formula & space group & functional & r2SCAN gap with the coupling [eV] \\
\hline
DL-alanine (C₃H₇NO₂) & - & r2SCAN with spin–orbit coupling & 5.59 \\
KAg₂RhCl₆ & R-3 & r2SCAN with spin–orbit coupling & 1.88 \\
CsRbAuSb & P2₁/m & r2SCAN with spin–orbit coupling & 1.11 \\
Rb₂Mg₂HF₅ & P4/mmm & r2SCAN with spin–orbit coupling & 6.69 \\
Suzuki-type Li6MgCl8 & Fm-3m & r2SCAN with spin–orbit coupling & 6.92 \\
ZnB2O4 & C2/c & r2SCAN with spin–orbit coupling & 5.19 \\
Cs₂In₃Cl₅ & C2/m & r2SCAN with spin–orbit coupling & 1.60 \\
TlBr₂ & I4₁/a & r2SCAN with spin–orbit coupling & 1.77 \\
PMCA Cu₂ZnSnS₄ & - & r2SCAN with spin–orbit coupling & 0.18 \\
BaSr₄Au₂O₈ & I4/mmm & r2SCAN with spin–orbit coupling & 1.75 \\
KN₃O₄ & P2₁/c & r2SCAN with spin–orbit coupling & 3.36 \\
K₄PH & C2/c & r2SCAN with spin–orbit coupling & 0.94 \\